First-principles data

- (100) face of TiC with no adsorbed species, recoil ejection of Ti from the surface, Ti bonded to 5 C atoms of the slab and 0.10 Å lower than the highest atom, initial velocity along the outward normal, 0.75 nm² supercell, T = 0 K: PBEsol on r2SCAN geometries (remark: not checked against measurements; the free atom's calculated spin isn't the real one's) ΔE for removal of neutral Ti to infinity (all atoms frozen) 14.34 eV
- α-cristobalite SiO<sub>2</sub>(101) bearing 4.9 single silanol groups per nm², one impact of a neutral 25 eV Ar atom, 0° incidence, line of flight 0.60 Å from H located 0.1 Å above the top and 1.31 Å from O located 0.3 Å under the top, surface temperature 0 K, at the frame of greatest force on the projectile: PBEsol on r2SCAN geometries (remark: not checked against measurements; one trajectory, not a mean) potential energy U, with U = 0 for the slab at rest and the projectile infinitely far away 4.88 eV
- a-InGaZnO (In:Ga:Zn = 2:1:2), O atom (bonded to 1 In, 2 Ga and 1 Zn; 2.84 Å from the defect) at interstitial H (charge -1; as H on metal; nearest metals Ga at 1.7 Å, In at 1.8 Å, Zn at 3.0 Å, In at 3.0 Å and Zn at 3.1 Å): HSE06 on r2SCAN geometries (remark: such values missed their lab check; a learned potential made the glass; usually not the lowest form at this charge; includes a lasting rearrangement of the glass) ¹⁷O quadrupolar coupling constant C_Q 2.10 MHz
- SrTiO<sub>3</sub>(001) (tetragonal, SrO-terminated), bare before adsorption of 2.5 HF per nm², 1.21 nm² supercell: r2SCAN+rVV10 ⟨q<sub>Bader</sub>⟩, added H, CN_O = 1 0.62 e, d(H-O), mean for added H bonded to 1 O 0.985 Å
- one additional S atom incorporated in an amorphous TiSi matrix, in one cell, at the highest saddle of the easiest endless path, with nearby atoms Si 2.20, Ti 2.25, Ti 2.32, Ti 2.33 Å away: r2SCAN (remark: a learned potential made the glass; no mode is imaginary here, as the unstable one also moves the host) S vibrational frequency (frozen host, lowest of three modes) 131 cm⁻¹, ν<sub>2</sub> of S (fixed host, ν<sub>1</sub> ≤ ν<sub>2</sub> ≤ ν<sub>3</sub>) 327 cm⁻¹, frequency of the highest of three localized S vibrations with the host held fixed 449 cm⁻¹
- gas-phase dissociative electron attachment e⁻ + Nb(tBu)Cl<sub>4</sub> → NbCl<sub>4</sub> + tBu⁻: r2SCAN-D4//ωB97X-D3(BJ) (remark: not checked against measurements) 0 K thermochemical threshold energy 1.35 eV
- gallium monophosphide, vacancy-Mg pair (V<sub>P</sub>–Mg<sub>Ga</sub>), q = -1, S = 1/2, approximate Cs symmetry: HSE06 spin population summed over all Ga atoms 0.62 electrons, spin population summed over all Mg atoms 0.05 electrons, spin population summed over all P atoms 0.33 electrons
- the aqueous cleavage of the Ga-P bond of Ga(OH)2(H2O)-PH2 (a cluster model of GaP) by H3PO4, 2 further explicit waters, etchant at 1 mol/L, a path on which the metal first binds the new group: ωB97M-V/SMD//B3LYP-D4 (remark: this method missed its lab check; in ωB97M-V/SMD it lies below a neighboring minimum, so is no barrier from that side; includes the metal's uptake of water; the metal may hold too few waters) Gibbs free energy of TS3 (Ga-P bond cleavage) relative to the separated reactants at 25 °C -24.8 kJ mol⁻¹
- Ta(NtBu)(NEt2)3 adsorbed on hydroxylated bixbyite In2O3(111), with 3.4 bridging OH per nm², non-dissociative adsorption, θ = 0.56 nm⁻²: r2SCAN+rVV10 length of the shortest O-H···N H-bond, measured from the surface H atom to the acceptor 2.14 Å, largest change in Ta-N bond length on adsorption 0.019 Å
- a-InGaZnO (In:Ga:Zn = 2:1:1), 15 O atoms (those within 4 Å of the defect) at an O vacancy holding one H (charge -1; as H on metal; the missing O was bonded to 1 Ga and 2 Zn; nearest metals Zn at 1.6 Å, Ga at 1.6 Å, Zn at 2.6 Å, Zn at 2.7 Å and Zn at 3.4 Å): r2SCAN (remark: not checked against measurements; a learned potential made the glass; it may ionize in a larger cell; metals trap two of the electrons, and in HSE06 such forms are almost never as stable as charge +1; without the cell's charged background, about 0.2 eV higher per unit of positive charge) site-averaged initial-state O 1s CLBE shift relative to the same sites without the defect -0.13 eV
- the gas-phase protolysis YCl3 + HCOOH → Y(HCOO)Cl2 + HCl: CCSD(T)//ωB97X-D3(BJ) (remark: the same calculation in ωB97M-V missed its lab check on transition metals' reaction enthalpies) enthalpy of reaction at 298 K -58.3 kJ mol⁻¹
- reaction Ni(Me-amd)2* → Ni(CH3NC(CH3)NCH2)(Me-amd)* + H* on Al/Ni-terminated NiAl(110) precovered with 2.4 Me-amd per nm², 1.64 nm² cell, Me-amd: N,N'-dimethylacetamidinate: optB88-vdW//rev-vdW-DF2 (remark: the same calculation in rev-vdW-DF2 missed its lab check on clean surfaces' barriers; an adsorbed state may be short-lived) E<sub>TS</sub> − E<sub>IS</sub>, with the adsorbed reactant as initial state 1.36 eV
- amorphous Na2Si2O5, one H2O molecule, at one cell's bottleneck, in a ring of 4 Na, 2 Si and 6 O atoms, centred 1.94 Å from the nearest atom of the undisturbed glass, closest contact H to O 1.48 Å: r2SCAN on r2SCAN+rVV10 geometries (remark: not checked against measurements; a learned potential made the glass; bonds of the glass change; for the intact gas, which may also react with the glass; one of the path's saddles is unconfirmed, so the barrier may be too low; a lower path may be missing) energy barrier for permeation from the gas phase to the highest saddle point on the most favourable path through the glass 0.38 eV, diffusion barrier (highest point on the lowest-barrier path through the glass, relative to the lowest-energy site) 1.33 eV
- decomposition step of surface-bound cyclic CH(O)CH<sub>2</sub>CH<sub>2</sub>CHCHCH<sub>2</sub>CH<sub>2</sub>CH to cyclic CCH(O)CH<sub>2</sub>CH<sub>2</sub>CHCHCH<sub>2</sub>CH<sub>2</sub> plus adsorbed H on Ir(100): rev-vdW-DF2 (remark: not checked against measurements) reaction energy at infinite separation of the adsorbed species -0.98 eV
- germanium(II) telluride (R3m), polar rhombohedral structure, in biaxial tension in (10-10), equal strains in the plane, free along its normal: r2SCAN true stress averaged over the two in-plane directions at ε<sub>biax</sub> = 0.8% 0.47 GPa, true stress averaged over the two in-plane directions at ε<sub>biax</sub> = 2% 1.07 GPa, true stress averaged over the two in-plane directions at ε<sub>biax</sub> = 4% 1.88 GPa
- polar orthorhombic Hf<sub>0.25</sub>Zr<sub>0.75</sub>O<sub>2</sub> with Si substituting for 3.12% of the cations, mechanically free, single SQS configuration Zr<sub>24</sub>Hf<sub>7</sub>SiO<sub>64</sub>, uniform polarization flip, spacer layers turn polar and polar layers turn into spacers: r2SCAN+rVV10 (remark: this method missed its lab check; another path to the same state is lower; real films switch at far lower fields) homogeneous-switching coercive field from the path's steepest slope, forward 13.5 MV/cm, backward intrinsic coercive field (maximum-slope estimate from the switching path) 13.5 MV/cm
- O vacancy near where SiO<sub>2</sub> meets the (1-100) face of 4H-SiC, d = 2.0 Å from interface 1 into a-SiO<sub>2</sub>, local coordination 2 × Si: HSE06 (remark: one site in one model) net spin magnetic moment in charge state +1 1 μ_B, minimum Si–Si distance across the vacancy (q = +1) 3.05 Å, maximum Hirshfeld spin moment on a single atom (Si), charge state +1 0.34 μ_B
- gas-phase oxidative addition WCp2 + GeH4 → WH(GeH3)Cp2: PBE0-D3(BJ)//ωB97X-D3(BJ) (remark: the same calculation in ωB97M-V missed its lab check on activation energies; strong spin-orbit coupling is left out) Δ‡H at 298 K (triplet PES, referenced to separated reactants) 35.8 kJ mol⁻¹
- vanadium(III) nitride (Fm-3m), (001)[110] shear loading, all other σ<sub>ij</sub> = 0: r2SCAN (remark: in r2SCAN the structure is unstable, or nearly so, even before it's strained; run without spin, though a magnetic state lies lower at the highest stress) V-N bond length (most elongated bond of this type) under a shear strain of 17.5% 2.099 Å, V-N bond length (most elongated bond of this type) under a shear strain of 21% 2.118 Å, V-N bond length (most elongated bond of this type) under a shear strain of 24.5% 2.141 Å, V-N bond length (most elongated bond of this type) under a shear strain of 28% 2.166 Å, V-N bond length (most elongated bond of this type) under a shear strain of 31.5% 2.198 Å, V-N bond length (most elongated bond of this type) under a shear strain of 35% 2.235 Å
- AlN(10-10), with one NH2 on each top Al and one H on each top N, Si atom (bonded to 2 H and 2 Cl, and to 2 N of the surface) of intact adsorbed SiH2Cl2, coverage 1.08 per nm²: HSE06 ΔSCF on r2SCAN+rVV10 geometries (remark: its lab check passed, but had no case like this; partly dissociated, with a bond stretched by over 18%) Si 2p3/2 BE (vs. E<sub>vac</sub> of the adsorbate-free surface, one-point calibration to experiment) 105.27 eV
- hafnium zirconate (Pc), Au dopant on a Hf site, net spin moment: 0 μB for charge -1, 1 μB for charge -2: HSE06 (remark: such values missed their lab check) lattice relaxation energy in charge state -1, starting from the relaxed structure of charge state -2 1.26 eV, dimensionless Huang–Rhys coupling constant S for the defect relaxing in charge state -1 from its charge -2 geometry 23, energy of the effective phonon mode at charge -1, 1D configuration coordinate for the -1/-2 transition 49 meV, lattice relaxation energy in charge state -2, starting from the relaxed structure of charge state -1 1.34 eV, dimensionless Huang–Rhys coupling constant S for the defect relaxing in charge state -2 from its charge -1 geometry 27, energy of the effective phonon mode at charge -2, 1D configuration coordinate for the -1/-2 transition 44 meV
- Al(C<sub>2</sub>H<sub>5</sub>)<sub>2</sub>Cl* on Al/Ru-terminated RuAl(110): RPBE//rev-vdW-DF2 (remark: the same calculation in rev-vdW-DF2 missed its lab check on binding energies; some starts fell apart, so it may be short-lived) harmonic Gibbs free energy of adsorption at 10 Pa and 200 °C 0.69 eV, harmonic Gibbs free energy of adsorption at 10 Pa and 300 °C 0.99 eV, harmonic Gibbs free energy of adsorption at 10 Pa and 400 °C 1.29 eV
- hydroxylated MgO(111), bridging OH density 13.1/nm², band of the Hf-O stretch of O bonded to Hf and three Mg (mixed with the Mg-O stretch of O bonded to Hf and three Mg; one mode per cell) at the reacting site after the step O-H* + Hf(NMe2)4 → O-Hf(NMe2)3* + HNMe2, 0.9 nm² surface cell: PBEsol (remark: the product may have lower forms) mean bond length ⟨r⟩ of the stretching bonds 1.992 Å
- gaseous Ru(tmm)Cl2(CO)2, tmm: trimethylenemethane: ωB97M-V//ωB97X-D3(BJ) (remark: a species has a lower, rearranged form) ground-state spin multiplicity (2S+1) 1